Computed values

Crystal	Symmetry	System	Theory	Remark	Result
diamond cubic Si	No. 227	Si vacancy complexed with Al on a lattice site, lowest formation energy configuration for each q	HSEsol	the spin is unsure	lowest diagonal component of the elastic dipole tensor in its principal axes, for charge state -1 and a Fermi level at the valence band edge (positive if it swells the crystal) -24.9 eV; intermediate principal value of the elastic dipole tensor (positive = expansive) for charge state -1, Fermi level at the VBM -8.1 eV; maximum eigenvalue of the elastic dipole tensor P<sub>ij</sub> for q = -1 and E<sub>F</sub> = E<sub>VBM</sub> (positive = expansive) -8.1 eV
ordered Hf<sub>0.5</sub>Zr<sub>0.5</sub>O<sub>2</sub>	No. 7	substitutional Ti impurity at the Hf site complexed with a substitutional N impurity at the O site, ordered alloy, ground-state structure in each charge state	DD-r²SCAN	not checked against measurements	lowest diagonal component of the elastic dipole tensor in its principal axes, for charge state +1 and a Fermi level at the valence band edge (positive if it swells the crystal) -6.2 eV; intermediate principal value of the elastic dipole tensor (positive = expansive) for charge state +1, Fermi level at the VBM -1.3 eV; maximum eigenvalue of the elastic dipole tensor P<sub>ij</sub> for q = +1 and E<sub>F</sub> = E<sub>VBM</sub> (positive = expansive) 2.3 eV
HfO2	Pca21	Mg on Hf's site next to Ti on Hf's site, in its lowest form at each charge	r2SCAN	the pair may not be bound; the supercell may bias an open shell's anisotropy; not checked against measurements	lowest diagonal component of the elastic dipole tensor in its principal axes, for charge state -3 and a Fermi level at the valence band edge (positive if it swells the crystal) -0.8 eV; intermediate principal value of the elastic dipole tensor (positive = expansive) for charge state -3, Fermi level at the VBM 7.2 eV; maximum eigenvalue of the elastic dipole tensor P<sub>ij</sub> for q = -3 and E<sub>F</sub> = E<sub>VBM</sub> (positive = expansive) 8.7 eV